We ran SevenNet-l3i5 (machine-learned potential) on tetragonal Au2SbBi (P4/mmm) and found that its formation energy is 0.03 eV per atom.
As measured, GaAs (F-43m) has a formation enthalpy of -71 kJ/mol (298 K). When rock-salt GaAs (Fm-3m) is calculated with LAK, the formation energy is 0.09 eV per atom.
When Sn2FeTaO6 (P4/mmm) is calculated with PBE (remark: doubtful: it includes the strain energy of another functional's geometry), the formation energy is -1.68 eV per atom.
When monoclinic Hf3NiSi4 (Pm) is calculated with MACE-MPA-0 (machine-learned potential), the formation energy is -0.59 eV per atom.